Calculated properties

ordered Sn$_{0.5}$Si$_{0.5}$O$_{2}$ (C222$_{1}$, #20), (110) facet, 15.3 Å thin film
functional: DFT (PBEsol)
average distance from each atom to its closest neighbor: 1.692 angstrom
film thickness measured between the outermost atomic centers: 13.26 angstrom
shortest interatomic contact: 1.604 angstrom

GeTiO$_{3}$ (R$\bar{3}$, #148), two-dimensional structure, layer number N = 1
functional: DFT (LDA)
remark: doubtful: it includes the strain energy of another functional's geometry
E$_{f}$: -2.51 eV per atom